Calculated properties

| Compound | Space group | Theory | Result |
|---|---|---|---|
| tetragonal Mn6SiGeC2 | I-42m | MACE-MPA-0 (machine-learned potential) | shear modulus (Hill average) 68.55 GPa; Young's modulus (Hill average) 180.0 GPa; highest zone-centre vibration of the computed cell 566.9 cm⁻¹; energy of mixing from Mn3GeC and Mn3SiC in the I4/mcm structure 0.787 meV/atom; Poisson's ratio (Hill average) 0.313; longitudinal speed of sound in a polycrystal 5.992 km/s |
| cubic Ti6In2O | Fm-3m | PBEsol | shear modulus (Hill average) 48.38 GPa; Young's modulus (Hill average) 130.0 GPa; elastic constant C11 161.8 GPa; elastic constant C12 126.8 GPa; elastic constant C44 92.79 GPa; Poisson's ratio (Hill average) 0.344 |
| monoclinic MgIn2Se2Te2 | C2 | PBEsol | shear modulus (Hill average) 13.78 GPa; Young's modulus (Hill average) 35.32 GPa; Poisson's ratio (Hill average) 0.282; longitudinal speed of sound in a polycrystal 2.995 km/s; transverse speed of sound in a polycrystal 1.651 km/s; elastic Debye temperature 173.8 K |
| monoclinic CoNiCu3 | Cm | EAM (force field) | shear modulus (Hill average) 63.15 GPa; Young's modulus (Hill average) 163.8 GPa; elastic constant C11 246.1 GPa; elastic constant C12 94.01 GPa; elastic constant C13 69.22 GPa; elastic constant C33 254.8 GPa |